DFT results

We ran r²SCAN+rVV10 on one O2 molecule on free-standing graphene containing a divacancy with 4 O atoms substituted at its rim (at the saddle point for passage through the sheet) and found that its highest harmonic wavenumber of the guest with the sheet frozen is 1599 cm⁻¹, its 2nd highest guest harmonic frequency in the rigid-sheet approximation is 408 cm⁻¹, its 3rd highest harmonic vibrational frequency of the guest (sheet fixed) is 381 cm⁻¹, its 4th highest harmonic frequency from the guest-only partial Hessian is 341 cm⁻¹, its 5th highest harmonic frequency from the guest-only partial Hessian is 335 cm⁻¹ and its imaginary vibrational frequency along the pathway with the membrane atoms frozen is 141 cm⁻¹.
When one C atom on free-standing monolayer 1H-MoS2 with two S vacancies, one in each face and as close as they can be (where it lands) is calculated with r²SCAN+rVV10, the highest harmonic wavenumber of the guest with the sheet frozen is 723 cm⁻¹, the 2nd highest guest harmonic frequency in the rigid-sheet approximation is 722 cm⁻¹ and the 3rd highest harmonic vibrational frequency of the guest (sheet fixed) is 483 cm⁻¹.
When one Se atom on free-standing monolayer h-BN with a 21.8° tilt grain boundary of pentagons and heptagons containing B–B bonds (at the top of the barrier to passing through, sides of the relaxed defect inequivalent, one called upper) is calculated with r²SCAN+rVV10 (remark: bonds of the sheet break open), the highest harmonic wavenumber of the guest with the sheet frozen is 335 cm⁻¹ and the 2nd highest guest harmonic frequency in the rigid-sheet approximation is 318 cm⁻¹.